In the lab, YB6 (Pm-3m) shows a density of 3.64 g/cm³ (CaB6 type, prepared by boron carbide method). We ran r2SCAN on YB6 [Pm-3m] and found that its mass density is 3.73 g/cm³, its energy above the convex hull of competing phases is 14 meV/atom, its E_coh is 6.34 eV per atom and its N(EF) is 0.11 per eV per atom.

We ran revTPSS on Pr3Ni4Si4 [#71] and found that its mass density is 6.64 g/cm³ and its N(EF) is 0.81 per eV per atom.

When ZnAlCrO4 [#91] is calculated with r²SCAN+U, the mass density is 5.01 g/cm³ and the energy above the convex hull of competing phases is -1 meV/atom.

In the lab, PdTe2 (P-3m1) shows a density of 8.3 g/cm³ (Cd(OH)2 (C6) type, single crystal, X-ray density). When merenskyite (palladium ditelluride) is calculated with vdW-DF3-opt2, the mass density is 8.14 g/cm³, the energy above the convex hull of competing phases is -48 meV/atom and the N(EF) is 0.50 per eV per atom.

In the lab, Zn2TiO4 (spinel, Fd-3m) shows a density of 5.295 g/cm³ (X-ray density). When Zn2TiO4 [P4322] is calculated with r²SCAN+rVV10, the mass density is 5.39 g/cm³, the energy above the convex hull of competing phases is 7 meV/atom and the E_coh is 5.22 eV per atom.

We ran HSE06 on ordered Sr0.75Ca0.25TiO3 [#5] and found that its mass density is 4.88 g/cm³ and its energy above the convex hull of competing phases is 10 meV/atom.

When ZrTa2C3 [Immm] is calculated with r2SCAN, the mass density is 11.60 g/cm³, the energy above the convex hull of competing phases is 10 meV/atom and the N(EF) is 0.27 per eV per atom.

We ran r2SCAN on LiIn3P2S2 [#42] and found that its mass density is 4.05 g/cm³ and its E_coh is 3.35 eV per atom.

When NP-LaPdSn is calculated with r2SCAN, the mass density is 8.19 g/cm³, the energy above the convex hull of competing phases is 14 meV/atom, the E_coh is 4.72 eV per atom and the N(EF) is 0.79 per eV per atom.

We ran r2SCAN on ZrTa5C5 [C2/m] and found that its mass density is 13.03 g/cm³, its energy above the convex hull of competing phases is 41 meV/atom, its E_coh is 8.30 eV per atom and its N(EF) is 0.29 per eV per atom.

We ran r2SCAN on IrCu [#166] and found that its mass density is 16.20 g/cm³, its energy above the convex hull of competing phases is 88 meV/atom, its E_coh is 5.42 eV per atom and its N(EF) is 1.02 per eV per atom.

When Mg2PdIn [#216] is calculated with r2SCAN, the mass density is 6.14 g/cm³, the energy above the convex hull of competing phases is 63 meV/atom, the E_coh is 2.88 eV per atom and the N(EF) is 0.23 per eV per atom.

We ran r2SCAN on Ti3Al2 [#166] and found that its mass density is 3.98 g/cm³, its energy above the convex hull of competing phases is 32 meV/atom, its E_coh is 4.60 eV per atom and its N(EF) is 0.51 per eV per atom.

When Ag5Au4Sn [#2] is calculated with r2SCAN, the mass density is 13.39 g/cm³, the energy above the convex hull of competing phases is 30 meV/atom, the E_coh is 3.18 eV per atom and the N(EF) is 0.28 per eV per atom.

When Y3ThBi4 [#65] is calculated with r2SCAN, the mass density is 8.59 g/cm³, the energy above the convex hull of competing phases is 0 meV/atom, the E_coh is 4.47 eV per atom and the N(EF) is 0.29 per eV per atom.

In experiments on NiSi2 (Fm-3m), the density is 4.83 g/cm³. We ran r2SCAN on nickel disilicide [#225] and found that its mass density is 4.89 g/cm³, its energy above the convex hull of competing phases is -30 meV/atom, its E_coh is 5.01 eV per atom and its N(EF) is 0.27 per eV per atom.